As4SO7 [P-1] by SevenNet-0+D3(BJ) (machine-learned potential) -> Hill-averaged shear modulus GH 4.51 GPa, Young's modulus E in the Hill approximation 11.81 GPa, Voigt-Reuss-Hill Poisson ratio ν_VRH 0.310
ZrICl [P1, #1], P1 configuration by HSE06+D3 -> total energy with respect to the C2/m-ordered phase 29.26 meV per atom
C24H20Si [P-421c, #114], -1% biaxial strain parallel to (110) by HSE06+D3 (remark: doubtful: the cell may not be fully relaxed) -> calculated minimum direct energy gap 5.168 eV
CaCu [Pm-3m, #221] by mBEEF -> enthalpy of formation -0.04 eV/atom
V2MoTe6 [P-1, #2] by r2SCAN+rVV10 (remark: doubtful) -> mass density 6.797 g/cm3, average nearest-neighbor distance ⟨dNN⟩ 2.666 Å, lattice parameter along the a axis 7.211 Å, unit cell dimension b 8.043 Å, cell parameter along the c axis 8.833 Å, average distance from the Te site to its 3 nearest neighbors 2.727 Å
Ti2SnO [P63/mmc, #194] by GGA-PBEsol -> atomic volume 14.3 Å^3/atom
Ti3W [Immm, #71] by TPSS -> calculated band gap 0.00 eV
PbGe2Si5 [Pmm2, #25], -1.2% uniaxial deformation along [001] by HSE -> calculated minimum direct energy gap 0.704 eV